[r²SCAN+rVV10] Ti3Te4 [P63/m]: minimum Ti–Te interatomic distance = 2.75 Å
[r²SCAN+rVV10] orthorhombic BaSrMnTe3 [Cmcm]: minimum Mn–Te interatomic distance = 2.71 Å, minimum Sr–Te interatomic distance = 3.26 Å, minimum Ba–Te interatomic distance = 3.53 Å
[DFT (r2SCAN)] Mg2Ru5SiB2 [P4/mbm]: minimum Ru–B interatomic distance = 2.18 Å, minimum Ru–Si interatomic distance = 2.49 Å, minimum Mg–B interatomic distance = 2.59 Å
[r²SCAN+U] monoclinic Na3FeB4O9 [P21/m]: minimum B–O interatomic distance = 1.37 Å, minimum Fe–O interatomic distance = 1.86 Å, minimum Na–O interatomic distance = 2.19 Å
[DFT (r2SCAN)] monoclinic Sc6CuAl3 [P21/m]: minimum Sc–Cu interatomic distance = 2.64 Å, minimum Sc–Al interatomic distance = 2.86 Å
[DFT (r2SCAN)] monoclinic Li3GaAl2O6 [C2/m]: minimum Al–O interatomic distance = 1.92 Å, minimum Ga–O interatomic distance = 1.98 Å, minimum Li–O interatomic distance = 2.07 Å
[DFT (r2SCAN)] orthorhombic Rb2Na3InO4 [Pnnm]: minimum In–O interatomic distance = 2.07 Å, minimum Na–O interatomic distance = 2.24 Å, minimum Rb–O interatomic distance = 2.93 Å
[r²SCAN+rVV10] CsNaPtSb2 [Cmcm]: minimum Pt–Sb interatomic distance = 2.67 Å, minimum Na–Pt interatomic distance = 2.97 Å, minimum Cs–Sb interatomic distance = 3.77 Å